Computed values

With PBEsol, we obtain for a phosphorus-on-nitrogen substitution ($\mathrm{P_{N}}$) in inverse perovskite Sm$_{3}$InN (1 in every 8 substituted) a density of electronic states g(E) within roughly 0.4 eV on either side of the Fermi level of 4.241 states/eV per atom, a near-E$_{F}$ spin polarization of 82.74 %, a net spin magnetization integrated over the cell of 137.9 Bohr magnetons and a maximum spin magnetic moment on a single atom of 5.387 Bohr magnetons.

With rMS-RPBEl, we obtain for a platinum-on-copper substitution ($\mathrm{Pt_{Cu}}$) in Al1 Co1 Cu1 (No. 216) (1 in every 8 substituted) a density of electronic states g(E) within roughly 0.4 eV on either side of the Fermi level of 0.578 states/eV per atom, a near-E$_{F}$ spin polarization of -32.09 %, a net spin magnetization integrated over the cell of 13.24 Bohr magnetons and a maximum spin magnetic moment on a single atom of 1.677 Bohr magnetons.

Calculations on a neutral Ir-on-Ru antisite (site 4 of 5) in RuIr (Cm) (30-atom cell) with HSE06 yield a density of electronic states g(E) within roughly 0.4 eV on either side of the Fermi level of 0.758 states/eV per atom.

With OFR2, we obtain for Ba1 Pd6 Sb4 (No. 187) a density of electronic states g(E) within roughly 0.4 eV on either side of the Fermi level of 0.497 states/eV per atom.

Calculations on Ni1 Se6 V2 (No. 12) with r²SCAN+rVV10+SOC yield a density of electronic states g(E) within roughly 0.4 eV on either side of the Fermi level of 0.306 states/eV per atom.

With LDA, we obtain for Ge1 Si2 Zr3 (No. 15) a density of electronic states g(E) within roughly 0.4 eV on either side of the Fermi level of 0.362 states/eV per atom.

Calculations on Ti$_{2}$AlC MAX phase (No. 194) with r²SCAN+D3(BJ)-ATM yield a density of electronic states g(E) within roughly 0.4 eV on either side of the Fermi level of 0.359 states/eV per atom.

Calculations on a neutral niobium antisite on the molybdenum site ($\mathrm{Nb_{Mo}}$) in Mo1 Nb2 Si2 (No. 127) (30 atoms per supercell) with r2SCAN yield a density of electronic states g(E) within roughly 0.4 eV on either side of the Fermi level of 0.570 states/eV per atom.

Calculations on Al1 Cu1 Ni6 (No. 123) with HISS yield a density of electronic states g(E) within roughly 0.4 eV on either side of the Fermi level of 0.210 states/eV per atom, a near-E$_{F}$ spin polarization of -14.49 % and a maximum spin magnetic moment on a single atom of 0.853 Bohr magnetons.

Calculations on a cobalt-on-palladium substitution ($\mathrm{Co_{Pd}}$) in δ-Pd$_{2}$Al$_{3}$ (1 in every 18 substituted) with vdW-DF-cx (remark: doubtful: the average over energy may be far from the value at the Fermi level itself, and can even change the other way) yield a density of electronic states g(E) within roughly 0.4 eV on either side of the Fermi level of 0.251 states/eV per atom.

With r²SCAN+SOC, we obtain for Mg substituting for Ti in ZrTi6Sb6 (P6/mmm) (1 in 12) a density of electronic states g(E) within roughly 0.4 eV on either side of the Fermi level of 0.516 states/eV per atom.

Calculations on a neutral aluminum antisite on the iridium site ($\mathrm{Al_{Ir}}$) (11-fold site) in Al4 Ir3 (No. 166) (28 atoms per supercell) with SG4 yield a density of electronic states g(E) within roughly 0.4 eV on either side of the Fermi level of 0.293 states/eV per atom.

Calculations on a silicon-on-indium substitution ($\mathrm{Si_{In}}$) in D019 Ti$_{3}$In (1 in every 6 substituted) with r²SCAN+SOC yield a density of electronic states g(E) within roughly 0.4 eV on either side of the Fermi level of 1.031 states/eV per atom.

With LDA, we obtain for an iodine-on-selenium substitution ($\mathrm{I_{Se}}$) in Bi1 Sc4 Se1 Te2 (No. 10) (1 in every 4 substituted) a density of electronic states g(E) within roughly 0.4 eV on either side of the Fermi level of 0.602 states/eV per atom.

Calculations on a neutral copper vacancy ($\mathrm{V_{Cu}}$) (site 1 of 5) in Ag1 Cu7 (No. 10) (32 atoms per supercell) with optPBE-vdW yield a density of electronic states g(E) within roughly 0.4 eV on either side of the Fermi level of 0.287 states/eV per atom.

Calculations on a neutral oxygen interstitial defect ($\mathrm{O_{i}}$) in bcc chromium (32 atoms per supercell) with PBEsol yield a density of electronic states g(E) within roughly 0.4 eV on either side of the Fermi level of 0.811 states/eV per atom.